DFT results

Compound; Space group; System; Theory; Remark; Formation energy [eV per atom]; lab value
Hf₃Zr₂SSe₉; P3m1; -; PET-OMat-S+D3(BJ) (machine-learned potential); -; -1.38; -
magnesium metavanadate; C2/m; -; AM05; -; -2.43; formation enthalpy -2202 kJ/mol (298 K)
Ag₂SiSe₃; Cc; -; PBEsol; -; -0.22; -
Pt₂BiSbAs₂; P2₁; -; LDA; doubtful: it includes the strain energy of another functional's geometry; -0.36; -
SrNiSb₂O₆; R3; -; PBEsol; -; -1.58; -
Sc₃SiCP₂N; Pm; -; PBEsol; -; -0.96; -
WIrCu4; F-43m; -; rSCAN; doubtful: it includes the strain energy of another functional's geometry; 0.15; -
SrPtCl₆; R3̄m; -; optB88-vdW; doubtful: it includes the strain energy of another functional's geometry; -1.43; -
platinous sulfide; P4₂/mmc; -; RPA@r2SCAN; -; -0.50; formation enthalpy -81.6 kJ/mol, or -0.423 eV/atom (cooperite)
Ti₂WB₂; P4/mbm; -; vdW-DF2; -; -0.52; -
Mo2SnGe; R3m; -; r2SCAN+rVV10; doubtful: it includes the strain energy of another functional's geometry; 0.31; -
MnFe2In3; Cmmm; -; PET-OMat-S (machine-learned potential); -; 0.27; -
Ca₂SnSiP₄; I4̄; -; SOGGA11; doubtful: it relaxed to a cell whose proportions differ from the given one's by over 8%; -0.65; -
Ti₅Pt₃; P4̄m2; -; MS-B86bl; doubtful: it includes the strain energy of another functional's geometry; -0.87; -
Ag₁₀Au₂AlIn₃; Pmmm; -; PBEsol; -; -0.09; -
Mg₄Hg₂STe₅; P3m1; -; PET-MAD-S 1.6 (machine-learned potential); -; -0.69; -
TaWCu2Rh2; Imm2; -; TM; doubtful: it includes the strain energy of another functional's geometry; 0.04; -
padmaite (PdBiSe); -; -; r²SCAN; -; -0.40; -
Zr2Si; I4/mcm; -; r2SCAN+D3(BJ); -; -0.87; formation enthalpy -210 kJ/mol (298 K)
SrZn₅Te₆; C2/m; -; PET-MAD-S 1.6 (machine-learned potential); -; -0.52; -
Pb₂HfNbO₆; I4mm; -; LDA; doubtful: it includes the strain energy of another functional's geometry; -2.58; -
Ge3Sn4; C2/m; -; r²SCAN; -; 0.27; -
Mg₃Hg₄Se₇; R3m; R3m order with 29% unlike pairs; SevenNet-0 (machine-learned potential); -; -0.64; -
VFeCoPd; Pmmm; -; r²SCAN; doubtful; -0.14; -